Calculated properties

r2SCAN meta-GGA run on Rb3Pd9Ge4Si2 in Cmcm finished: elastic shear modulus = 39 GPa, tensile modulus = 103 GPa
r2SCAN meta-GGA run on monoclinic CoNiBeSi in P21, No. 4 finished: elastic shear modulus = 117 GPa, tensile modulus = 293 GPa
r2SCAN meta-GGA run on orthorhombic KB4CN3 in Cmcm, No. 63 finished: elastic shear modulus = 59 GPa, tensile modulus = 145 GPa
r2SCAN meta-GGA run on rhombohedral NaBa7Bi3Se3 in R3, No. 146 finished: elastic shear modulus = 14 GPa, tensile modulus = 37 GPa
r²SCAN+rVV10 run on TiNbSi4 in F222 finished: elastic shear modulus = 133 GPa, tensile modulus = 316 GPa
r²SCAN+rVV10 run on HgMoTe2 in P63/mmc finished: elastic shear modulus = 18 GPa, tensile modulus = 45 GPa
r2SCAN meta-GGA run on tetragonal Pt5SnSi in P4/mmm, No. 123 finished: elastic shear modulus = 76 GPa, tensile modulus = 205 GPa
r2SCAN meta-GGA run on tetragonal Li2ZnF4 in P4122, No. 91 finished: elastic shear modulus = 30 GPa, tensile modulus = 78 GPa